DFT results

CrHfF6 in I4/mmm, #139 (AFM stacking of FM (101) layers) was studied in HSEsol (remark: doubtful: it includes the strain energy of another functional's geometry), where its energy relative to the FM-initialized state equals -2.65 meV per Cr atom.
Within optB86b-vdW, YLuCr2O8 in I-4m2 (spins alternating (001) planes) (remark: doubtful: it includes the strain energy of another functional's geometry) is found to have an energy relative to the FM-initialized state of 34.37 meV per Cr atom.
Within OFR2, CrZr2NbN4 in I-4m2 (no spin) (remark: doubtful: it includes the strain energy of another functional's geometry) is found to have an energy relative to the FM-initialized state of 751.6 meV per Cr atom.
Within HSE06, BaSrCrNbO6 in F-43m, #216 (AFM stacking of FM (111) layers) (remark: doubtful: it includes the strain energy of another functional's geometry) is found to have an energy relative to the FM-initialized state of -13.53 meV per Cr atom.